Calculated properties

oxygen vacancy with an added nitrogen atom near the interface of orthorhombic HfO2(100) deposited on amorphous SiO2, 0.3 Å from interface 1, on the orthorhombic HfO2 side by HISS (remark: one site in one model; a metastable level in HSE06; includes a wider rearrangement of the stack; the same calculation in HSE06 missed its lab check) -> thermodynamic transition level (+2/+1) with respect to the valence band maximum of orthorhombic HfO2 2.76 eV, thermodynamic transition level (+1/0) with respect to the valence band maximum of orthorhombic HfO2 2.58 eV